[r2SCAN] solute Sc at a Σ = 3 (110) twist boundary in BCC Mo, solute swapped for a Mo atom 1.2 Å from the plane of the boundary, one per 0.84 nm² of boundary area (remark: this method missed its lab check): segregation energy ΔE_seg from a bulk Mo substitutional site (negative if bound) = 0.13 eV